Simulation summary

ScAg2Ga [Fm-3m, No. 225] was studied in LDA (VWN)+SOC, where its electronic density of states near the Fermi level (within about 0.2 eV) equals 0.369 states/eV per atom and its average Fermi velocity equals 6.376 10⁵ m/s.
Within DFT (PBEsol), WMoCSi [P3m1, No. 156] is found to have a lowest zone-center optical phonon frequency (negative if imaginary) of 169.0 cm-1, a phonon-limited in-plane resistivity ρ_ab at 300 K of 26.62 micro-ohm cm, a ρ_c (phonon-limited, 300 K) of 13.77 micro-ohm cm, a total EPC strength λ of 0.313 and an electronic mean free path at T = 300 K of 7.973 nm.